Task: estimate the DFT (r2SCAN) result for Mo₂Nb₂CN₃ (P2/m, No. 10).
Answer: heat of formation -0.77 eV atom⁻¹

Q: What does DFT (PBEsol) give for Bi₂Zn₃Sr₃AsH₃ (R3, No. 146)?
A: The heat of formation is -0.59 eV atom⁻¹.

Task: estimate the DFT (PBEsol) result for ZnZrHfMg (P4mm, No. 99).
Answer: heat of formation -0.10 eV atom⁻¹

Q: What does WC give for Ta₂ScLuO₈ (C2, No. 5) (remark: doubtful: it includes the strain energy of another functional's geometry)?
A: The heat of formation is -3.33 eV atom⁻¹.